Computed values

## (110) Al2AsBi surface (I-42d), 10.6 Å film
HSE06 results
ionisation energy: 5.16 eV